Computed values

## O-vacancy complex with 2 N in place of 2 neighboring O, near the interface between amorphous Al2O3 and the amorphous InGaZn4O7 beneath it, at a depth of 0.2 Å in amorphous Al2O3 from interface 1
DFT-r2SCAN results
remark: one site in one model; one charge is only metastable; includes a wider rearrangement of the stack; the same calculation in HSE06 missed its lab check
0/-2 CTL referenced to the VBM of amorphous InGaZn4O7: 2.52 eV

## missing O atom with H added, near the boundary of amorphous HfO2 on amorphous InGaZn4O7, at a depth of 1.0 Å in amorphous HfO2 from interface 1
HISS results
remark: one site in one model; one charge is only metastable; the passivant doesn't stay bonded at the defect; includes a wider rearrangement of the stack; its depth differs with its charge; the same calculation in HSE06 missed its lab check
+3/+1 CTL referenced to the VBM of amorphous InGaZn4O7: 3.46 eV